DFT results

According to anisotropic Eliashberg theory in r²SCAN, barium niobium oxide (Ba4Nb4O11) (No. 123) has a Tc within anisotropic Migdal-Eliashberg theory at the r2SCAN level of 0.0 K.